First-principles data

- bare Mo(110), surface Mo atom (bonded to H and 10 Mo; level with the adsorbate-free surface's top heavy atom; one of 3 alike) beside the adsorbed product of the step aniline → NHPh* + H* (aniline dissociates at a bond to H), coverage 0.89 per nm²: PBEsol ΔSCF on r2SCAN+rVV10 geometries (remark: its lab check passed, but had no case like this; the product may have lower forms) binding energy E_b of the molybdenum 3d5/2 level with respect to the Fermi energy after calibration to one experimental line 227.71 eV, Mo 3d5/2 CLS relative to the substrate component -0.18 eV